Q: What does HSE06 hybrid DFT give for an O vacancy near the interface between amorphous Al2O3 and bixbyite In2O3(001), Al2O3 on top (0.0 Å into the amorphous Al2O3 from interface 2, at a site bonded to 2 Al + 2 In, Fermi level at the VBM of bixbyite In2O3, against O2 molecules) (remark: one site in one model; a nearby site is lower; a lower state of another sort isn't counted; not checked against measurements)?
A: The E^f (q = +1) is 2.28 eV.

Q: What does optB88-vdW//rev-vdW-DF2 give for the reaction Rh(C2H4)2(acac)* → Rh(C2H4)(acac)* + C2H4* on Rh(100) (acac: acetylacetonate) (remark: this method puts whole depositions too far uphill)?
A: The reaction energy relative to isolated adsorbed species, without coadsorbate interactions is -0.92 eV.